Crystal & Space group & Case & Functional & Remark & Formation energy [eV] \\
\hline
cubic silver oxide & Pn-3m, cubic & neutral Ag vacancy, oxygen-rich, 24 atoms/cell & PBE & - & 0.6 \\
SrCuSb & P6₃/mmc, hexagonal & neutral antisite Cu on the Sb sublattice, relative to the pure elements, supercell of 24 atoms & PBE & - & 2.6 \\
ordered MgS₀.₅Se₀.₅ & Cm, monoclinic & neutral Se vacancy (site 2 of 3), relative to the pure elements, supercell of 36 atoms & r2SCAN & - & 4.4 \\
ordered In₀.₅Ga₀.₅AlSe₃ & R3, rhombohedral & neutral interstitial H atom, relative to the pure elements, supercell of 30 atoms & PET-OMAD-S+D3(BJ) (machine-learned potential) & - & 0.6 \\
Sc₅InN₆ & P-3m1, trigonal & neutral interstitial Li atom, relative to the pure elements, supercell of 36 atoms & PBEsol & doubtful & 2.1 \\
Mg2Ni3P & R-3m & neutral P-on-Mg antisite, 24-atom cell, from the pure elements & PBEsol & doubtful: it includes the strain energy of another functional's geometry & 0.9 \\
Zr₂N & P4₂/mnm, tetragonal & neutral N vacancy, zirconium-rich, 24 atoms/cell & TPSS & doubtful: it includes the strain energy of another functional's geometry & 0.4 \\
LaYNb2O8 & C2 & neutral O vacancy (site 1 of 4), 24-atom cell, from the pure elements & PBE & doubtful: it includes the strain energy of another functional's geometry & 5.4 \\